Calculated properties

Crystal, Symmetry, Case, Theory, Remark, Result
MnFeGa2, P4/mmm, -, PBEsol+DMFT, -, largest lasting moment of a d shell in the paramagnet 2.894 μB; largest instantaneous moment of a d shell 3.207 μB
(100) YFeSi surface, "P4/nmm, no. 129", 10.0 Å film, PBEsol+DMFT, -, largest lasting moment of a d shell in the paramagnet 1.094 μB; largest instantaneous moment of a d shell 1.933 μB; mass enhancement of the quasiparticles 1.815
Cr2Hf2C3, R3m, -, PBEsol+DMFT, -, largest lasting moment of a d shell in the paramagnet 0.329 μB; largest instantaneous moment of a d shell 1.966 μB
WFePt2, "P4/mmm, no. 123", -, PBEsol+DMFT, -, largest lasting moment of a d shell in the paramagnet 2.580 μB; largest instantaneous moment of a d shell 2.768 μB
Sr2FeO3, "Immm, no. 71", -, PBEsol+DMFT, -, largest lasting moment of a d shell in the paramagnet 3.811 μB; largest instantaneous moment of a d shell 3.856 μB
hexagonal close-packed nickel, -, "substitutional iridium dopant, 6.25% Ir", PBEsol+DMFT, -, largest lasting moment of a d shell in the paramagnet 0.359 μB; largest instantaneous moment of a d shell 1.047 μB
MnRh3Ga2, P2/m, -, PBEsol+DMFT, -, largest lasting moment of a d shell in the paramagnet 3.966 μB; largest instantaneous moment of a d shell 4.069 μB
Ta2NbV3N6, "P-6, no. 174", -, PBEsol+DMFT, -, largest lasting moment of a d shell in the paramagnet 0.141 μB; largest instantaneous moment of a d shell 1.732 μB
Nb2NiAs, P21/m, "(010) surface, 3.6 Å film", PBEsol+DMFT, -, largest lasting moment of a d shell in the paramagnet 0.199 μB; largest instantaneous moment of a d shell 1.781 μB; mass enhancement of the quasiparticles 1.218
FeCo3Al2, "P4/mmm, no. 123", -, PBEsol+DMFT, -, largest lasting moment of a d shell in the paramagnet 2.518 μB; largest instantaneous moment of a d shell 2.744 μB
La2Cu2O5, "C2/m, no. 12", -, PBEsol+DMFT, "doubtful: the run may have ended in a false, metastable or unconverged electronic or spin state", largest lasting moment of a d shell in the paramagnet 0.440 μB; largest instantaneous moment of a d shell 0.846 μB; mass enhancement of the quasiparticles 3.736
Fe2Co4Si3Ge, "Pmm2, no. 25", -, PBEsol+DMFT, -, largest lasting moment of a d shell in the paramagnet 1.758 μB; largest instantaneous moment of a d shell 2.260 μB
ScSbNi2O6, R3, "Ge substituting for Ni (site 2 of 2), 1 in 8", PBEsol+DMFT, -, largest lasting moment of a d shell in the paramagnet 1.891 μB; largest instantaneous moment of a d shell 1.925 μB
Ir4Cu3O12, Im-3, -, PBEsol+DMFT, -, largest lasting moment of a d shell in the paramagnet 0.036 μB; largest instantaneous moment of a d shell 0.331 μB
CrIr3, "Pm-3m, no. 221", "platinum incorporated on the chromium sublattice, 25% Pt", PBEsol+DMFT, -, largest lasting moment of a d shell in the paramagnet 0.769 μB; largest instantaneous moment of a d shell 2.216 μB
(100) dirubidium tetrachlorochromate surface, "I4/mmm, no. 139", 5.0 Å film, PBEsol+DMFT, -, largest lasting moment of a d shell in the paramagnet 3.955 μB; largest instantaneous moment of a d shell 4.001 μB
Sr3Fe2GaO9, "P-3m1, no. 164", "neutral oxygen-site vacancy (next to 2 Fe), 45-atom cell", PBEsol+DMFT, -, largest lasting moment of a d shell in the paramagnet 3.840 μB; largest instantaneous moment of a d shell 3.968 μB
Co2Ge3O8, "C2/m, no. 12", -, PBEsol+DMFT, -, largest lasting moment of a d shell in the paramagnet 2.915 μB; largest instantaneous moment of a d shell 2.932 μB
CuFeSb, R3m, -, PBEsol+DMFT, -, largest lasting moment of a d shell in the paramagnet 2.520 μB; largest instantaneous moment of a d shell 2.716 μB
Be15FeCu16, "Fm-3m, no. 225", -, PBEsol+DMFT, -, largest lasting moment of a d shell in the paramagnet 1.455 μB; largest instantaneous moment of a d shell 2.093 μB
(010) Co2Pt2Cu surface, "Imm2, no. 44", 3.6 Å film, PBEsol+DMFT, -, largest lasting moment of a d shell in the paramagnet 1.831 μB; largest instantaneous moment of a d shell 1.982 μB
TiRuO4, "P2_1/c, no. 14", -, PBEsol+DMFT, -, largest lasting moment of a d shell in the paramagnet 1.198 μB; largest instantaneous moment of a d shell 1.859 μB; mass enhancement of the quasiparticles 2.455
vanadium(IV) sulfide, "Cmce, no. 64", "nanosheet, 1 layer", PBEsol+DMFT, -, largest lasting moment of a d shell in the paramagnet 0.476 μB; largest instantaneous moment of a d shell 1.803 μB; mass enhancement of the quasiparticles 1.501
Sc4IrNi2, "R-3m, no. 166", "neutral scandium-site vacancy (7-fold site), 28-atom cell", PBEsol+DMFT, -, largest lasting moment of a d shell in the paramagnet 0.051 μB; largest instantaneous moment of a d shell 1.012 μB